Calculated properties

At the HISS level, rhombohedral Fe25Ir2 in R3m, No. 160 (dopants on mutually distant sites) shows a DOS near EF (about ±0.4 eV) of 0.387 states/eV per atom, a spin polarization near the Fermi level of -48.13 % and a maximum spin magnetic moment on a single atom of 3.071 μB.